Calculated properties

Compound, Symmetry, System, Functional, Remark, Result, experimental value
Hf6NiAl2, P-62m, -, DFT-HSE06, -, calculated band-gap energy 0.00 eV, -
palladium silver gold oxide (Pd3AgAu2O6), P2/m, -, MACE-MPA-0 (machine-learned potential), -, V/N 14.0 Å^3/atom, -
RbKZnSn intermetallic, P21/m, biaxially strained by +2.4% in the (001) plane, DD-r2SCANH, "doubtful: the k-points may have missed a band edge, or a crossing of bands", calculated Eg^dir 1.214 eV, -
rocksalt CaO, -, biaxially strained by +1.6% in the (111) plane, DFT-PBEsol, -, lowest zone-center optical phonon frequency (negative if imaginary) 254.9 1/cm; mean high-frequency relative permittivity 3.848; orientationally averaged refractive index in the long-wavelength limit 1.962; Δn (ne − no) -0.011, "unstrained CaO (Fm-3m): electronic permittivity 3.28 (square of refractive index, labelled sodium D line); unstrained CaO (lime, Fm-3m): refractive index 1.838 (at 589 nm)"
LuTiAl6 intermetallic, P-6m2, -, PET-OMat-S (machine-learned potential), -, bulk modulus B 83 GPa, -
Bi8Pd3Rh, C2/m, -, DFT-PBEsol, -, density of states within about 0.4 eV of the Fermi energy 0.368 states/eV per atom; maximum zone-centre vibrational frequency of the computational cell 117.2 1/cm, -
strontium calcium tantalum oxide (Sr3CaTa2O9), P-3m1, -, DFT-r2SCAN, -, effective mass of electrons 0.66 m_0, -
In2Ga2AlAs5, R3m, -, DFT-HSE06, -, calculated Eg^dir 0.719 eV; orientationally averaged effective hole mass (harmonic average) 0.130 m_0, -
Co4PtAl5 intermetallic, P4/mmm, under +1.12% shear between [110] and [001], DFT-r2SCAN, without LO-TO splitting, ω_max(Γ) 423 1/cm, -
CGe2Si7, R3m, -, DFT-PBEsol, -, lowest zone-center optical phonon frequency (negative if imaginary) 62.94 1/cm, -
NaAgZnSiTe4, I-4, -, DFT-r2SCAN, doubtful, orientationally averaged effective hole mass (harmonic average) 0.335 m_0, -
Mg2TiZn6 intermetallic, P6/mmm, -, HISS, -, density of states within about 0.2 eV of the Fermi energy 0.411 states/eV per atom, -
Zr4N3O, Cmmm, -, MACE-MPA-0 (machine-learned potential), -, G_VRH 101.5 GPa; Young's modulus E in the Hill approximation 266.0 GPa; isotropic Poisson ratio (VRH) 0.311; longitudinal sound speed in the polycrystalline material 7.234 km s⁻¹; transverse elastic wave velocity in the polycrystal 3.788 km s⁻¹; elastic-constant Debye temperature TD 544.8 K, -
MoWSi2C4, P3m1, uniaxial strain ε = +1% along [0001], DFT-r2SCAN, -, density of states within about 0.2 eV of the Fermi energy 0.385 states/eV per atom; strain energy 1.519 meV/atom; applied uniaxial stress (σ > 0 for tension) 4.197 GPa, -
lutetium indium telluride (LuInTe2), R3m, -, DFT-r2SCAN, -, lowest zone-center optical phonon frequency (negative if imaginary) 43.54 1/cm, -
hafnium tin platinum sulfide (HfSnPtS6), P312, -, DFT-r2SCAN, -, calculated band-gap energy 1.63 eV, -
SnPbSSe, P2/m, uniaxial strain ε = -1.5% along [100], DFT-r2SCAN, -, V/N 26.9 Å^3/atom, -
ZrNa2RbKS3Se, Cm, -, DFT-PBEsol, -, G_VRH 4.35 GPa; Young's modulus E in the Hill approximation 11.77 GPa; maximum zone-centre vibrational frequency of the computational cell 380.6 1/cm; isotropic Poisson ratio (VRH) 0.353; longitudinal sound speed in the polycrystalline material 2.902 km s⁻¹; transverse elastic wave velocity in the polycrystal 1.383 km s⁻¹, -
ZrHfCa2SbP3, Pm, biaxially strained by +0.5% in the (001) plane, DFT-r2SCAN, without LO-TO splitting, ω_max(Γ) 312 1/cm, -
BiRbSeTe, R3m, -, WC, -, calculated Eg^dir 1.202 eV, -
GeSbSe3, R-3, -, HSE06+D3(BJ), -, V/N 25.1 Å^3/atom, -
lanthanum yttrium copper sulfide (LaYCu2S4), P-3m1, -, DFT-PBEsol, doubtful: two programs disagree under PBEsol, Δn (ne − no) 0.226, -
Pb4SSe2Te, P2/m, biaxially strained by +0.8% in the (001) plane, DFT-r2SCAN, -, calculated Eg^dir 0.500 eV, -
cubic HfCs2Br6, -, -, SCAN, -, V/N 35.9 Å^3/atom, -